Simulation summary

When the As_In (q = 0) defect (3-fold site) in In2Ga4N3As3 (P3m1) (36-atom cell, μ_i = μ_i(pure element)) is calculated with MACE-MPA-0 (machine-learned potential), the energy of formation is 1.70 eV. We ran GGA-PBE on the Ga_In (q = 0) defect (next to 4 Sb) in In3Ga2P3Sb2 (Cm) (30-atom cell, μ_i = μ_i(pure element)) and found that its energy of formation is -0.38 eV. When the Ga_i (q = 0) defect in In2GaAlP4 (P3m1) (32-atom cell, μ_i = μ_i(pure element)) is calculated with r²SCAN (remark: doubtful: it includes the strain energy of another functional's geometry), the energy of formation is 3.06 eV. We ran r²SCAN on the V_B (q = 0) defect (next to 3 As and 1 Sb) in B2SbAs (R3m) (32-atom cell, μ_i = μ_i(pure element)) (remark: doubtful) and found that its energy of formation is 1.62 eV. When the O_i (q = 0) defect in α-PbO2-type germania (24-atom cell, O-rich growth conditions) is calculated with SevenNet-0 (machine-learned potential), the energy of formation is 3.23 eV. We ran r²SCAN on the Zn_As (q = 0) defect (8-fold site) in KZn4As3 (P4/mmm) (32-atom cell, μ_i = μ_i(pure element)) and found that its energy of formation is 1.26 eV. We ran GGA-PBEsol on the Li_Hg (q = 0) defect in LiHg2Bi (Fm-3m) (32-atom cell, μ_i = μ_i(pure element)) and found that its energy of formation is -0.47 eV. When a neutral Sc vacancy (site 1 of 3) in Sc6InN7 (Immm) (28-atom cell, from the pure elements) is calculated with PET-OMat-S (machine-learned potential), the energy of formation is 9.16 eV. We ran SevenNet-0 (machine-learned potential) on the V_O (q = 0) defect (site 2 of 4) in Y2TaNbO8 (C2) (24-atom cell, μ_i = μ_i(pure element)) and found that its energy of formation is 6.15 eV. When the C_i (q = 0) defect in Ni4GeSi3 (Pm) (32-atom cell, μ_i = μ_i(pure element)) is calculated with r²SCAN+rVV10 (remark: doubtful: it includes the strain energy of another functional's geometry), the energy of formation is 2.66 eV. We ran GGA-PBEsol on a neutral Cd-on-As antisite (8-fold site) in RbCd4As3 (R-3m) (32-atom cell, from the pure elements) and found that its energy of formation is 0.78 eV. We ran revTPSS on the Nb_Ta (q = 0) defect in TaNbC2 (P4/mmm) (32-atom cell, μ_i = μ_i(pure element)) (remark: doubtful: it includes the strain energy of another functional's geometry) and found that its energy of formation is 0.27 eV. We ran MACE-MPA-0+D3(BJ) (machine-learned potential) on the In_i (q = 0) defect in In3Ga2PAs4 (Cm) (30-atom cell, μ_i = μ_i(pure element)) and found that its energy of formation is 2.39 eV. When the Al_As (q = 0) defect in Ga2AlAsSb2 (P3m1) (24-atom cell, μ_i = μ_i(pure element)) is calculated with r²SCAN (remark: doubtful), the energy of formation is 2.28 eV. When the Ga_i (q = 0) defect in GaAlP2 (R3m) (28-atom cell, μ_i = μ_i(pure element)) is calculated with r²SCAN (remark: doubtful: it includes the strain energy of another functional's geometry), the energy of formation is 3.91 eV. We ran MACE-MPA-0 (machine-learned potential) on the V_Mo (q = 0) defect in NbMoSe3Te (P3m1) (24-atom cell, μ_i = μ_i(pure element)) (remark: doubtful: it includes the strain energy of another functional's geometry) and found that its energy of formation is 3.76 eV.